Computed values

formula, symmetry, theory, refractive index at long wavelengths, electronic permittivity, refractive index at 589 nm, birefringence at long wavelengths, birefringence at 589 nm, onset of direct absorption at 1 per μm [eV]
trigonal Ca3Sb2, No. 164, r2SCAN+rVV10 shifted to the HSE06 gap, 2.86, 8.20, 3.66, 0.060, 0.100, 1.99
rhombohedral U3CdCs2S8, No. 160, r2SCAN+rVV10 shifted to the HSE06 gap, 2.28, 5.18, 2.88, 0.482, 1.232, 2.24